Simulation summary

ordered W0.75Mo0.25 (Pm-3n) was studied in MACE-MPA-0 (machine-learned potential), where its average volume per atom equals 16.1 Å³ per atom.